Computed values

O-transfer step from adsorbed CCO to the Ir(100) surface, CCO* → C2* + O*
functional: harmonic transition-state theory on optB88-vdW//rev-vdW-DF2
remark: the same calculation in rev-vdW-DF2 missed its lab check on barriers
decadic logarithm of the forward rate coefficient in s⁻¹ at 200 °C: -14.2
decadic logarithm of the forward rate coefficient in s⁻¹ at 300 °C: -9.7
decadic logarithm of the forward rate coefficient in s⁻¹ at 400 °C: -6.5
log10 of the backward rate constant in site⁻¹ s⁻¹ at 300 °C and unit coverages: -0.8

dissociation of adsorbed Rh(CH<sub>2</sub>CHCH<sub>2</sub>) into Rh* and CH<sub>2</sub>CHCH<sub>2</sub>* on Rh(100)
functional: harmonic transition-state theory on rev-vdW-DF2
remark: this method missed its lab check on barriers; an earlier saddle may be higher
decadic logarithm of the forward rate coefficient in s⁻¹ at 200 °C: 10.6
decadic logarithm of the forward rate coefficient in s⁻¹ at 300 °C: 11.0
decadic logarithm of the forward rate coefficient in s⁻¹ at 400 °C: 11.3
log10 of the backward rate constant in site⁻¹ s⁻¹ at 300 °C and unit coverages: 10.0

AlCl2F* → AlCl2* + F* on the Al-terminated NiAl(100) surface
functional: harmonic transition-state theory on RPBE//rev-vdW-DF2
decadic logarithm of the forward rate coefficient in s⁻¹ at 200 °C: 8.8
decadic logarithm of the forward rate coefficient in s⁻¹ at 300 °C: 9.6
decadic logarithm of the forward rate coefficient in s⁻¹ at 400 °C: 10.1
log10 of the backward rate constant in site⁻¹ s⁻¹ at 300 °C and unit coverages: 8.9
log₁₀ of the surface reaction probability per collision from the gas phase at 300 °C: 0.0

TiBr<sub>4</sub>* → TiBr<sub>3</sub>* + Br* on Si-terminated C54-TiSi<sub>2</sub>(111) with 5.9 I/nm² preadsorbed, in-plane cell area 1.36 nm²
functional: harmonic transition-state theory on r2SCAN+rVV10//rev-vdW-DF2
remark: the same calculation in rev-vdW-DF2 missed its lab check on clean surfaces' barriers; the layer has a lower arrangement that the search missed; the layer rearranges into a higher form than its reference, and a lower one may exist; only an estimate, as no saddle converged; may be too fast, as any rise to the separated fragments isn't counted
decadic logarithm of the forward rate coefficient in s⁻¹ at 200 °C: 9.0
decadic logarithm of the forward rate coefficient in s⁻¹ at 300 °C: 9.6
decadic logarithm of the forward rate coefficient in s⁻¹ at 400 °C: 9.9

NH<sub>3</sub>* → NH<sub>2</sub>* + H* on Mo(321) precovered with 9.0 CO/nm², in-plane cell area 1.11 nm²
functional: harmonic transition-state theory on optB88-vdW//rev-vdW-DF2
remark: the same calculation in rev-vdW-DF2 missed its lab check on clean surfaces' barriers; the layer has a lower arrangement that the search missed; the search may have missed a lower arrangement of the layer
decadic logarithm of the forward rate coefficient in s⁻¹ at 200 °C: 0.8
decadic logarithm of the forward rate coefficient in s⁻¹ at 300 °C: 2.8
decadic logarithm of the forward rate coefficient in s⁻¹ at 400 °C: 4.3

reaction (EtCp)* → cyclo[C(CHCH3)CHCHCHCH]* + H* on Ni/Si-terminated NiSi(010) (axes b < a < c)
functional: harmonic transition-state theory on rev-vdW-DF2
remark: this method missed its lab check on barriers
decadic logarithm of the forward rate coefficient in s⁻¹ at 200 °C: 7.2
decadic logarithm of the forward rate coefficient in s⁻¹ at 300 °C: 8.3
decadic logarithm of the forward rate coefficient in s⁻¹ at 400 °C: 9.1
log10 of the backward rate constant in site⁻¹ s⁻¹ at 300 °C and unit coverages: 3.3

the reaction Cu(hfac)(vtms)* → Cu(hfac)* + vtms* on Al-terminated θ-CuAl2(001) precovered with 21.9 Cu per nm², 1.83 nm² cell, hfac: hexafluoroacetylacetonate, vtms: vinyltrimethylsilane, SiC5H12
functional: harmonic transition-state theory on RPBE//rev-vdW-DF2
remark: the surface itself rearranges; the layer rearranges into a lower form than its reference; it may split as it lands; counts from the reactant's rearranged layer; the layer is metastable; may be too fast, as any rise to the separated fragments isn't counted; the reactant is unbound in this method, so this means little
decadic logarithm of the forward rate coefficient in s⁻¹ at 200 °C: 7.5
decadic logarithm of the forward rate coefficient in s⁻¹ at 300 °C: 8.3
decadic logarithm of the forward rate coefficient in s⁻¹ at 400 °C: 8.9

the reaction Ni(cyclo[CCHCHCHCH])(Cp)* → Ni(Cp)* + cyclo[CCHCHCHCH]* on Al-terminated Ni2Al3(10-11)
functional: harmonic transition-state theory on r2SCAN+rVV10//rev-vdW-DF2
remark: the same calculation in rev-vdW-DF2 missed its lab check on barriers; the barrier may be too low, as DFT didn't follow the whole path
decadic logarithm of the forward rate coefficient in s⁻¹ at 200 °C: 9.5
decadic logarithm of the forward rate coefficient in s⁻¹ at 300 °C: 10.3
decadic logarithm of the forward rate coefficient in s⁻¹ at 400 °C: 10.8
log10 of the backward rate constant in site⁻¹ s⁻¹ at 300 °C and unit coverages: 2.7

reaction Al(C<sub>2</sub>H<sub>5</sub>)Cl* → AlCl* + C<sub>2</sub>H<sub>5</sub>* on Al-terminated D0₂₃-ZrAl<sub>3</sub>(110)
functional: harmonic transition-state theory on rev-vdW-DF2
remark: this method missed its lab check on barriers
decadic logarithm of the forward rate coefficient in s⁻¹ at 200 °C: 8.2
decadic logarithm of the forward rate coefficient in s⁻¹ at 300 °C: 8.9
decadic logarithm of the forward rate coefficient in s⁻¹ at 400 °C: 9.4
log10 of the backward rate constant in site⁻¹ s⁻¹ at 300 °C and unit coverages: 11.9

reaction Ni(CH2CHCH2)2* → Ni(CH2CHCH2)* + CH2CHCH2* on Ni-terminated δ-Ni2Si(100) (axes b < a < c) precovered with 5.7 Cl per nm², in-plane cell area 1.05 nm²
functional: harmonic transition-state theory on RPBE//rev-vdW-DF2
remark: the saddle has no imaginary mode on a rigid slab; close to its periodic image, so may depend on the cell's size; may be too fast, as any rise to the separated fragments isn't counted; the reactant is unbound in this method, so this means little
decadic logarithm of the forward rate coefficient in s⁻¹ at 200 °C: 5.4
decadic logarithm of the forward rate coefficient in s⁻¹ at 300 °C: 6.7
decadic logarithm of the forward rate coefficient in s⁻¹ at 400 °C: 7.6

reaction Ru(Me-amd)2(CO)2* → Ru(CH3NC(CH3)NCH2)(Me-amd)(CO)2* + H* on Ru(0001) precovered with 13.2 Al per nm², 1.59 nm² cell, Me-amd: N,N'-dimethylacetamidinate
functional: harmonic transition-state theory on rev-vdW-DF2
remark: this method missed its lab check on clean surfaces' barriers; the barrier may be too high, as the path starts above the reactants' lowest state; the surface itself rearranges; the layer rearranges into a higher form than its reference, and a lower one may exist; the search may have missed a lower arrangement of the layer; may be too fast, as any rise to the separated fragments isn't counted
decadic logarithm of the forward rate coefficient in s⁻¹ at 200 °C: -7.8
decadic logarithm of the forward rate coefficient in s⁻¹ at 300 °C: -4.3
decadic logarithm of the forward rate coefficient in s⁻¹ at 400 °C: -1.8
log₁₀ of the surface reaction probability per collision from the gas phase at 300 °C: -10.6

reaction RuCl4* + H* → RuCl3* + HCl* on the Al/Ru-terminated RuAl(110) surface
functional: harmonic transition-state theory on RPBE//rev-vdW-DF2
remark: only an estimate, as no saddle converged
common logarithm of the rate constant of the forward reaction in s⁻¹ per site, at 200 °C and unit coverages: -8.6
common logarithm of the rate constant of the forward reaction in s⁻¹ per site, at 300 °C and unit coverages: -4.3
common logarithm of the rate constant of the forward reaction in s⁻¹ per site, at 400 °C and unit coverages: -1.3
log10 of the backward rate constant in site⁻¹ s⁻¹ at 300 °C and unit coverages: 10.6